| Formula | Space group | Case | Theory | Result | measured |
|---|---|---|---|---|---|
| CuHfVO5 | P-1, triclinic | - | r2SCAN | ρ_calc 5.63 g/cm3; energy above the lowest-energy combination of other phases 28 meV/atom; E_coh per atom 6.25 eV per atom | - |
| manganese molybdate | Pnma, orthorhombic | - | r2SCAN | ρ_calc 4.25 g/cm3; energy above the lowest-energy combination of other phases 26 meV/atom; E_coh per atom 5.50 eV per atom | MnMoO4 (α, C2/m): density = 4.05 g/cm³ (297 K, pycnometry) |
| SrCaSc2O5 | P21/m, monoclinic | - | r2SCAN | ρ_calc 4.29 g/cm3; energy above the lowest-energy combination of other phases 26 meV/atom; E_coh per atom 6.43 eV per atom | - |
| YMo2N5 | P21/c, monoclinic | - | r2SCAN | ρ_calc 4.76 g/cm3; E_coh per atom 5.61 eV per atom | - |
| SrCO3 | C2/c | - | r2SCAN | ρ_calc 3.65 g/cm3; E_coh per atom 5.99 eV per atom | SrCO3 (strontianite, Pnma): density = 3.785 g/cm³ (X-ray density from cell) |
| Mg3HfO5 | P2/c, monoclinic | ISPIN = 1 | r2SCAN | ρ_calc 5.59 g/cm3; E_coh per atom 6.01 eV per atom | - |
| Ti5CO5 | C2/m, monoclinic | - | r2SCAN+rVV10 | ρ_calc 4.95 g/cm3; E_coh per atom 6.94 eV per atom; DOS(E_F) 0.411 per eV per atom | - |
| Fe2SeS2 | P21/c, monoclinic | - | r2SCAN+rVV10 | ρ_calc 4.76 g/cm3; energy above the lowest-energy combination of other phases 86 meV/atom; E_coh per atom 4.16 eV per atom | - |
| Hg4InSbSe4 | R3m, rhombohedral | - | r2SCAN+rVV10 | ρ_calc 7.46 g/cm3; energy above the lowest-energy combination of other phases 81 meV/atom; E_coh per atom 2.14 eV per atom; DOS(E_F) 0.05 per eV per atom | - |
| La2TiWS6 | P4/mcc, tetragonal | - | r2SCAN+rVV10 | ρ_calc 5.57 g/cm3; energy above the lowest-energy combination of other phases 258 meV/atom; E_coh per atom 5.66 eV per atom; DOS(E_F) 0.22 per eV per atom | - |
| Pb2Ni3O9 | I23, cubic | - | r2SCAN | ρ_calc 7.51 g/cm3; energy above the lowest-energy combination of other phases 95 meV/atom; E_coh per atom 4.12 eV per atom; DOS(E_F) 0.45 per eV per atom | - |
| Hf2Sn4Nb2O13 | P21, monoclinic | - | r2SCAN | ρ_calc 6.47 g/cm3; energy above the lowest-energy combination of other phases 51 meV/atom; E_coh per atom 6.14 eV per atom | - |